Task: estimate the PBEsol ΔSCF on r2SCAN+rVV10 geometries result for a surface In atom (bonded to 5 O, and to I of the adsorbate; 0.8 Å below the adsorbate-free surface's top heavy atom) beside reacted SiH2I2 (split into H2ISi (on O) and I (on In)) on clean In$_{2}$O$_{3}$(111) (bixbyite, space group Ia-3) (adsorbate coverage of 0.56 per nm²) (remark: its lab check passed, but had no case like this; its calibration, in a metal, may not carry over; other products may be lower).
Answer: In 3d5/2 binding energy (referenced to the vacuum level of the adsorbate-free surface, calibrated to one measured line) 449.18 eV